Calculated properties

Ti2HfO6 in C2/m was studied in DFT (r2SCAN), where its mass per unit volume equals 5.96 g cm⁻³, its ΔE vs. competing phases equals 64 meV atom⁻¹ and its energy of cohesion equals 7.07 eV atom⁻¹.
Within r²SCAN+U, Fe2CrO4 in P4122 is found to have a mass per unit volume of 5.02 g cm⁻³.
Cs4Zr9N12 in P-1 was studied in r²SCAN+rVV10, where its mass per unit volume equals 3.51 g cm⁻³, its ΔE vs. competing phases equals 36 meV atom⁻¹, its energy of cohesion equals 6.12 eV atom⁻¹ and its DOS at E_F equals 0.28 per eV per atom.
LuZr2As3 in Fmmm was studied in DFT (r2SCAN), where its mass per unit volume equals 7.65 g cm⁻³, its ΔE vs. competing phases equals 46 meV atom⁻¹, its energy of cohesion equals 5.46 eV atom⁻¹ and its DOS at E_F equals 0.40 per eV per atom.